Computed values

trigonal lead zinc sulfide (PbZnS₂) (No. 156); revPBE; formation energy -0.49 eV per atom
Ru3Si2 (P-6m2); AM05; formation energy -0.14 eV per atom
BiNbC2 (R3m); DFT (LDA); formation energy 0.85 eV per atom
hexagonal SnSbF (No. 187); PET-MAD-S 1.6 (machine-learned potential) (remark: doubtful: it includes the strain energy of another functional's geometry); formation energy -0.72 eV per atom